Computed values

Compound; Symmetry; System; Functional; Remark; Result
RbLi2Bi; R-3m; -; HSE06 hybrid DFT; -; theoretical band gap 0.7 eV
WFeCa₂O₆; Fm3̄m, cubic; -; DFT (PBEsol); -; average volume per atom 12 Å³ per atom
HfZr2NbN4; P3m1; -; r2SCAN meta-GGA; -; ΔE_f -1.7 eV per atom
potassium aurate; Cmcm, orthorhombic; biaxially strained by +0.75% in the (001) plane; r2SCAN meta-GGA; without LO-TO splitting; highest-frequency Γ mode without LO–TO splitting 607 cm-1
Al₂Cu₂NiRhNb₂; P4̄m2, tetragonal; -; DFT-LDA; -; average volume per atom 14 Å³ per atom
InGa₅P₃Bi₃; P3m1, trigonal; -; PET-OMat-S (machine-learned potential); -; ΔE_f 0.0 eV per atom
ordered GdAs₀.₂Sb₀.₈; I4/mmm, tetragonal; -; DFT (PBEsol); -; average volume per atom 28 Å³ per atom
MnV₂; I4/mmm, tetragonal; biaxially strained by -0.5% in the (110) plane; r2SCAN+rVV10; -; average volume per atom 12 Å³ per atom
ordered CsCaBr₂.₅Cl₀.₅; Amm2, orthorhombic; -; PBEsol+D3(BJ); -; ΔE_f -2.6 eV per atom
GaIn₂Sb₃; I4̄m2, tetragonal; -; HSEsol; -; theoretical minimum direct band gap 0.185 eV
In₄As₃Bi; Amm2, orthorhombic; -; r2SCAN+D3(BJ)+SOC; -; average volume per atom 30 Å³ per atom
Sc4Cu3; R-3m; -; DFT (PBEsol); -; electron-phonon resistivity at 300 K 53 μΩ cm
BaGaSb; P3m1; -; r2SCAN meta-GGA; without LO-TO splitting; highest-frequency Γ mode without LO–TO splitting 162 cm-1
Ba₃OS₂; P3̄m1, trigonal; ε = +2.4% along [11̄00], all other strain components zero; LAK; -; theoretical minimum direct band gap 2.716 eV
AgPN₂; I4̄2d, tetragonal; -; GAM; -; "lowest zone-centre optic mode frequency (negative when imaginary) 91.27 cm-1; ⟨ε_∞⟩ 5.536; n_∞ (orientational average) 2.353; birefringence Δn (n_e − n_o) -0.052"
Zr₂Ta₂CN; P3m1, trigonal; -; r2SCAN meta-GGA; -; "near-Fermi-level density of states (DOS, window half-width ≈ 0.2 eV) 0.552 states/eV per atom; direction-averaged ω_p 2.902 eV; bare in-plane plasma frequency ω_p,ab 3.059 eV; ω_p ∥ c 2.560 eV; ρ_0λ averaged over transport directions 18.07 10⁻¹⁶ Ω m²; basal-plane ρλ 15.90 10⁻¹⁶ Ω m²"